DFT results

According to r2SCAN+U, the (010) surface of SrV2O5 (Pmmn) (ending in O over V, O and SrO) has a mean in-plane tensile surface stress of 2.1 N/m.

According to r2SCAN, Ni3Fe(001) surface (C2/m) (terminated by half a layer of Ni over Ni and Fe) has a mean in-plane tensile surface stress of 1.6 N/m.

According to r2SCAN, Mg23Th6(110) surface (Fm-3m) (terminated by half a layer of Mg over 2 Mg) has a mean in-plane tensile surface stress of 0.7 N/m.

At the r2SCAN level, GaInZn4O7(0001) surface (P6_3/mmc) (terminated by half a layer of GaO over O) shows a mean in-plane tensile surface stress of 3.3 N/m.

At the r2SCAN level, hexagonal dinickel silicide(0001) surface (terminated by half a layer of Ni over NiSi) shows a mean in-plane tensile surface stress of 1.5 N/m.

According to r2SCAN, MnP-type iron arsenide(101) surface (terminated by As over Fe2As) has a mean in-plane tensile surface stress of 1.1 N/m.

At the r2SCAN level, the (100) surface of Sr3MgRh3 (Cmcm) (ending in Sr3MgRh3 over Sr3MgRh3) shows a mean in-plane tensile surface stress of 1.0 N/m.

According to r2SCAN+rVV10, Bi6Al2Ca5(100) surface (Pbam) (terminated by Bi over Ca (out of CaBi2), Al, Ca, Bi, Ca, Bi, 2 Bi (out of CaBi2) and Ca) has a mean in-plane tensile surface stress of 0.4 N/m.

At the r2SCAN level, Al6Co5Mn(001) surface (Cmmm) (terminated by half a layer of MnCo2 over 3 Al) shows a mean in-plane tensile surface stress of 2.1 N/m.

At the r2SCAN level, the (103) surface of Li3Sr3Ni4N4 (Immm) (ending in half a plane of Li over LiSr) shows a mean in-plane tensile surface stress of 1.0 N/m.

According to r2SCAN, the (110) surface of ErP (Fm-3m) (ending in half a plane of ErP over ErP) has a mean in-plane tensile surface stress of 0.6 N/m.

At the r2SCAN level, Co2Sc3Si4(010) surface (C2/m) (terminated by Co2Sc3Si4 over Co2Sc3Si4) shows a mean in-plane tensile surface stress of 2.0 N/m.

According to r2SCAN+rVV10, In2Ba4Te2S5(100) surface (P4/mbm) (terminated by Ba (out of BaS2) over Te, 2 S (out of BaS2) and Ba2In2S) has a mean in-plane tensile surface stress of 0.4 N/m.

At the r2SCAN level, InPd4Mg3(101) surface (I4/mmm) (terminated by half a layer of Mg over Pd, Mg, Pd and In) shows a mean in-plane tensile surface stress of 1.0 N/m.

According to r2SCAN, the (110) surface of La3Si2 (P4/mbm) (ending in half a plane of La over La) has a mean in-plane tensile surface stress of 1.1 N/m.

According to r2SCAN, Rh2BaSi9(010) surface (C2/c) (terminated by half a layer of Si over Ba) has a mean in-plane tensile surface stress of 0.6 N/m.